Q: What does r²SCAN+rVV10 give for Bi23MoAs7Te24Se (space group Cm)?
A: The atomic volume is 33.3 Å³/atom.

Task: estimate the r2SCAN result for CaNi$_5$Pt$_{42}$ (space group P$\bar{6}$m2).
Answer: formation enthalpy -0.09 eV atom⁻¹

Q: What does r²SCAN+rVV10 give for Ba8MgMn2Pd8Zn (space group P2/m)?
A: The formation enthalpy is -0.46 eV atom⁻¹.

Task: estimate the r2SCAN result for the (0001) surface of Ni4O7 (space group P3m1).
Answer: surface energy per unit area 0.05 J m⁻²

Q: What does r²SCAN+rVV10 give for RbAlTe$_2$ (space group C2/c)?
A: The atomic volume is 37.6 Å³/atom.

Task: estimate the r²SCAN+rVV10 result for CH3NH3TlGe2Cl6 (space group P1).
Answer: modulus of rigidity 6 GPa and modulus of elasticity in tension 15 GPa

Task: estimate the r2SCAN result for ScCo$_4$Si$_2$ (space group P4$_2$/mnm).
Answer: density ρ 6.35 g cm⁻³, cohesive energy 5.06 eV atom⁻¹ and electronic density of states at the Fermi level N(E$_F$) 0.661 per eV per atom

Task: estimate the r2SCAN result for Ti$_3$VReNiO (space group I4$_1$md).
Answer: modulus of rigidity 100 GPa and modulus of elasticity in tension 259 GPa